DFT results

Compound & Space group & System & Functional & Remark & Formation energy relative to that of S on Ru's site [eV] \\
\hline
RuAl & No. 221 & S on Al's site near Al on Ru's site & DFT-PBEsol & not checked against measurements; may not be converged with the cell's size & -0.44 \\